Computed values

r²SCAN gives a Zn atom (neighbours O at 1.97, 1.98, 2.04, 2.06 and 2.15 Å; nearest metal Zn at 2.81 Å; 3.72 Å from the defect) at interstitial H (charge 0; as H on metal; nearest metals Zn at 1.8 Å, Zn at 1.8 Å, In at 3.6 Å, In at 3.6 Å and Zn at 3.6 Å) in a-InZnO (In:Zn = 1:1) (remark: a learned potential made the glass; this form is never the stable one in HSE06) a s-channel spin population in the atom's projector augmented-wave sphere of -0.001 electrons, a p contribution to the atom's net spin in its projector augmented-wave (PAW) sphere of 0.000 electrons and a d-orbital spin population in the atom's PAW sphere of 0.005 electrons.

r²SCAN predicts that a Zn atom (neighbours O at 1.91, 1.98, 1.99 and 2.06 Å; nearest metal Ga at 2.85 Å; 4.54 Å from the defect) at an O vacancy (charge +1; the missing O was bonded to 3 In and 1 Ga; nearest metals In at 2.3 Å, Ga at 2.3 Å, In at 2.4 Å, In at 2.5 Å and In at 3.6 Å) in underdense amorphous InGaZnO4 of density 4.75 g/cm³ (remark: a learned potential made the glass; this form is never the stable one in HSE06) has a s-channel spin population in the atom's projector augmented-wave sphere of 0.002 electrons, a p contribution to the atom's net spin in its projector augmented-wave (PAW) sphere of 0.002 electrons and a d-orbital spin population in the atom's PAW sphere of 0.002 electrons.

HSE06 on r2SCAN geometries predicts that a Zn atom (neighbours O at 1.94, 1.98, 2.10, 2.10 and 2.36 Å; nearest metal Ga at 2.81 Å; 7.09 Å from the defect) at an O vacancy holding one H (charge 0; as H on metal; the missing O was bonded to 3 Ga; nearest metals Ga at 1.7 Å, Ga at 1.8 Å, Ga at 2.4 Å, Ga at 3.4 Å and Ga at 3.7 Å) in a-GaZnO (Ga:Zn = 5:1) (remark: a learned potential made the glass; this form is never the stable one in HSE06) has a s-channel spin population in the atom's projector augmented-wave sphere of 0.002 electrons, a p contribution to the atom's net spin in its projector augmented-wave (PAW) sphere of 0.002 electrons and a d-orbital spin population in the atom's PAW sphere of 0.002 electrons.

r²SCAN gives an O atom (neighbours Zn at 1.96 Å (which has 4 O), Zn at 2.02 Å (4 O), Zn at 2.02 Å (5 O), In at 2.16 Å (5 O); 2.48 Å from the defect) at interstitial H (charge 0; as H on metal; nearest metals Zn at 1.7 Å, In at 2.1 Å, In at 2.5 Å, Zn at 2.9 Å and Zn at 3.0 Å) in a-InZnO (In:Zn = 1:2) (remark: a learned potential made the glass; the structure isn't a minimum in HSE06; this form is never the stable one in HSE06) a s-channel spin population in the atom's projector augmented-wave sphere of 0.003 electrons and a p contribution to the atom's net spin in its projector augmented-wave (PAW) sphere of 0.122 electrons.

LAK on r2SCAN geometries gives an In atom (neighbours O at 2.12, 2.16, 2.21 and 2.24 Å; nearest metal Zn at 3.02 Å; 1.76 Å from the defect) with the most spin in its sphere at an O vacancy (charge +1; the missing O was bonded to 2 In and 2 Zn; nearest metals In at 1.8 Å, Zn at 2.3 Å, In at 2.6 Å, Zn at 3.2 Å and Zn at 3.3 Å) in amorphous In-Zn oxide (In:Zn = 1:3) (remark: a learned potential made the glass; it may ionize in a larger cell; this form is never the stable one in HSE06) a s-channel spin population in the atom's projector augmented-wave sphere of 0.142 electrons, a p contribution to the atom's net spin in its projector augmented-wave (PAW) sphere of 0.094 electrons and a d-orbital spin population in the atom's PAW sphere of -0.001 electrons.

r²SCAN gives an O atom (neighbours Ga at 1.89 Å (which has 4 O), Ga at 1.95 Å (4 O), Ga at 2.00 Å (5 O); 2.4 Å from the defect) at an O vacancy holding two H (charge +1; as H2; the missing O was bonded to 3 Ga; nearest metals Ga at 1.8 Å, Ga at 2.2 Å, Ga at 2.3 Å, Ga at 3.3 Å and In at 3.4 Å) in a-InGaO (In:Ga = 1:1) (remark: a learned potential made the glass; it may ionize in a larger cell; this form is never the stable one in HSE06) a s-channel spin population in the atom's projector augmented-wave sphere of 0.006 electrons and a p contribution to the atom's net spin in its projector augmented-wave (PAW) sphere of 0.027 electrons.

r²SCAN gives an O atom (neighbours Ga at 1.84 Å (which has 4 O), Ga at 1.84 Å (3 O), In at 2.19 Å (6 O); 2.59 Å from the defect) at an O vacancy (charge +1; the missing O was bonded to 3 Ga; nearest metals Ga at 1.7 Å, Ga at 1.8 Å, Ga at 2.3 Å, Ga at 2.7 Å and Ga at 3.4 Å) in amorphous In-Ga oxide (In:Ga = 1:5) (remark: a learned potential made the glass; the structure isn't a minimum in HSE06; this form is never the stable one in HSE06) a s-channel spin population in the atom's projector augmented-wave sphere of 0.006 electrons and a p contribution to the atom's net spin in its projector augmented-wave (PAW) sphere of 0.059 electrons.

HSE06 on r2SCAN geometries gives an H atom (neighbours Ga at 1.66 Å (which has 3 O), Zn at 1.70 Å (3 O); nearest O at 2.67 and 2.81 Å) at an O vacancy holding one H (charge 0; as H on metal; the missing O was bonded to 1 Ga and 2 Zn; nearest metals Ga at 1.8 Å, Zn at 2.1 Å, Zn at 2.7 Å, Zn at 2.8 Å and Zn at 3.7 Å) in amorphous In-Ga-Zn oxide (In:Ga:Zn = 1:1:2) (remark: a learned potential made the glass; it may ionize in a larger cell; this form is never the stable one in HSE06) a s-channel spin population in the atom's projector augmented-wave sphere of 0.003 electrons.